According to PET-MAD-S 1.6+D3(BJ) (machine-learned potential), C14H30Cl2N4O8 (P1) (remark: doubtful: the cell isn't fully relaxed) has a min. optical phonon freq. at Γ (imag. as negative) of 29.93 cm-1.
At the PET-OMAD-S+D3(BJ) (machine-learned potential) level, C₁₆H₆Cl₂N₄ (P2₁/c, No. 14) shows a min. optical phonon freq. at Γ (imag. as negative) of 18.11 cm-1.
According to PET-OMAD-S+D3(BJ) (machine-learned potential), coronene (C₂₄H₁₂) has a min. optical phonon freq. at Γ (imag. as negative) of 34.89 cm-1.
According to DFT-HSE06, RuBi2 (Pnnm) has a min. optical phonon freq. at Γ (imag. as negative) of 65.05 cm-1.
According to PET-MAD-S 1.6 (machine-learned potential), SnAg2SbBi2 (Cm) (remark: doubtful: it relaxed to a cell whose proportions differ from the given one's by over 8%) has a min. optical phonon freq. at Γ (imag. as negative) of 32.99 cm-1.
According to DFT-PBEsol, YOs₂ intermetallic (Fd3̄m, No. 227) has a min. optical phonon freq. at Γ (imag. as negative) of 53.19 cm-1.
At the MACE-MPA-0 (machine-learned potential) level, scandium tantalum boride (ScTa₃B₄) (Pmm2, No. 25) shows a min. optical phonon freq. at Γ (imag. as negative) of 115.4 cm-1.
According to PET-OMat-S (machine-learned potential), Sc₄SnAsTe₂ (P2/m, No. 10) has a min. optical phonon freq. at Γ (imag. as negative) of 61.92 cm-1.
At the PET-OMAD-S (machine-learned potential) level, YRu intermetallic (P6₃/mmc, No. 194) shows a min. optical phonon freq. at Γ (imag. as negative) of 86.21 cm-1.
According to SevenNet-l3i5 (machine-learned potential), Ge₄SeSTe₂ (I4̄, No. 82) has a min. optical phonon freq. at Γ (imag. as negative) of -77.57 cm-1.
According to DFT-HSE06, SiGe (P6̄m2, No. 187) ((101̄0) plane strained biaxially by -1.5%) has a min. optical phonon freq. at Γ (imag. as negative) of 67.02 cm-1.
At the DFT-PBEsol level, Fe14AlGa (Cmmm) shows a min. optical phonon freq. at Γ (imag. as negative) of 90.56 cm-1.
At the DFT-r2SCAN level, chromium nickel gallium sulfide (Cr₄NiGaS₈) (F4̄3m, No. 216) (remark: doubtful: the run may have ended in a false, metastable or unconverged electronic or spin state) shows a min. optical phonon freq. at Γ (imag. as negative) of -264.5 cm-1.
At the rVV10 level, C₁₄H₁₄N₄O₆ (P1̄, No. 2) (under uniaxial strain of +3% in the [100] direction, other dimensions fixed) shows a min. optical phonon freq. at Γ (imag. as negative) of 42.20 cm-1.
At the MACE-MPA-0 (machine-learned potential) level, zirconium tantalum gallium carbide (ZrTaGaC) (P3m1, No. 156) shows a min. optical phonon freq. at Γ (imag. as negative) of 34.79 cm-1.
At the DFT-r2SCAN level, MgSiO₃ (Pbca, No. 61) (+3% shear, axes [010] and [001]) shows a min. optical phonon freq. at Γ (imag. as negative) of 83.15 cm-1.